HSE06 ΔSCF on r²SCAN geometries predicts that Bi on the Hf site (BiHf) in monoclinic HfO₂ (P2₁/c, no. 14) (charge +1, atom: Hf with 7 O at 2.04 to 2.28 Å, 3.5 Å from the defect) (remark: such values missed their lab check, which had only other elements; the frozen core may make Hf's shifts 10 to 20% too large) has a Hf 4f XPS chemical shift relative to the defect-free host of 0.25 eV. LAK ΔSCF on r²SCAN geometries gives a Hf atom (bonded to 7 O at 2.07 to 2.24 Å and 1 N at 2.73 Å; bonded to the added O; 2.6 Å into the amorphous HfO2 from the electrode's outer plane) at interstitial O (1.8 Å into the amorphous HfO2 from the electrode's outer plane) in a stack of sandwich of non-crystalline HfO₂ between TiN(001) slabs (oxygen content raised by 5.2 atoms per nm²) (remark: atoms' shifts narrowly missed their lab check; one small model of the interface; the stack has a lower, rebuilt form; includes a wider rearrangement of the stack; atoms move off their sites; the frozen core made Hf's shifts 21% too large in test molecules) a ΔE_B(Hf 4f) relative to the same atom in the defect-free system of -0.16 eV. PBEsol ΔSCF on HSE06 geometries gives a Hf atom (bonded to 6 O at 2.07 to 2.33 Å; 2.0 Å from the defect's centre; 1.4 Å into the monoclinic HfO2 from the interface) at an O vacancy (charge 0; 1.5 Å into the monoclinic HfO2 from the interface) in a stack of m-HfO₂(001) on a-SiO₂ (remark: atoms' shifts narrowly missed their lab check; one small model of the interface; the frozen core made Hf's shifts 21% too large in test molecules) a Hf 4f CLS vs. the average BE in the defect-free m-HfO₂ interior of 0.33 eV, an initial-state contribution to the Hf 4f core-level shift relative to the average line inside defect-free monoclinic HfO₂ of 0.77 eV and a final-state contribution to the Hf 4f core-level shift relative to the average line inside defect-free monoclinic HfO₂ of -0.44 eV.